Crystal & Space group & Theory & Elastic modulus C$_{44}$ [GPa] & ν$_{VRH}$ & Longitudinal wave velocity of the polycrystalline aggregate [km s⁻¹] & v$_{t}$ (polycrystal) [km s⁻¹] & θ$_{D}$^el [K] \\
\hline
Zn2SeTe & P3m1 & PET-OMat-S (machine-learned potential) & 18.79 & 0.292 & 3.816 & 2.070 & 230.4 \\